Computed values

r²SCAN run on GaZr₇ in No. 15 finished: average volume per atom = 22.1 Å^3/atom
r²SCAN run on DyHgSn in P63/mmc finished: formation energy per atom = -0.59 eV/atom
r2SCAN+rVV10 run on LiIn2SbSe2 in I-4m2 finished: hole effective mass in the heaviest direction = 1.18 m0, vertical energy spacing from the valence band edge to the next band below = 0.00 eV, minimum energy separation to the next conduction band for states near the CBM = 2.24 eV, minimum splitting between the top two valence bands near the VBM = 0.00 eV, magnitude of the exchange splitting of the conduction band edge = 0.00 eV, depth of the highest opposite-spin valence state below the valence band maximum = 0.00 eV
r²SCAN run on Sr2C7P in P-1 finished: formation energy per atom = -0.35 eV/atom
r2SCAN+rVV10 run on In₂KC₄ in No. 191 finished: density = 3.78 g/cc, ΔE vs. competing phases = 38 meV per atom, E_coh per atom = 5.37 eV/atom, DOS at the Fermi level = 0.28 per eV per atom
r2SCAN+rVV10 run on NdPt3Be2 in P6/mmm finished: charge-current spin polarization Pj (majority spin positive) = 0.0 %, root-mean-square band velocity at EF = 8.16 10⁵ m/s, minimum directional plasma frequency = 4.03 eV, ρ0λ = 14.1 10⁻¹⁶ Ω m², ρλ along the best axis = 8.4 10⁻¹⁶ Ω m², resistivity × electron MFP, worst axis = 21.4 10⁻¹⁶ Ω m²
HSE06 run on RbPbF3 in R3c finished: theoretical minimum direct energy gap = 5.65 eV
r²SCAN run on SnMgBaS₄ in No. 82 finished: average electron effective mass = 0.80 m0
GGA-PBEsol run on Cu₂RbS₂ in No. 139 finished: resistivity of a square wire of width 8 nm at room temperature = 48.9 micro-ohm cm
r2SCAN with spin-orbit coupling run on double perovskite TaScBa₂O₆ in No. 225 finished: valley splitting at the valence band maximum (r2SCAN) = 0.000 meV
HSE06 run on ZrI2 in R3m finished: theoretical minimum direct energy gap = 1.65 eV; vs experimental value: ZrI2 (α (β-MoTe2 type), P21/m): band gap = 0.1 eV (approximate, electrical)
r2SCAN+rVV10 run on β-tellurium monoiodide finished: hole effective mass in the heaviest direction = 4.73 m0, vertical energy spacing from the valence band edge to the next band below = 0.52 eV, minimum energy separation to the next conduction band for states near the CBM = 0.08 eV, minimum splitting between the top two valence bands near the VBM = 0.23 eV, larger of the average electron and hole effective masses = 0.71 m0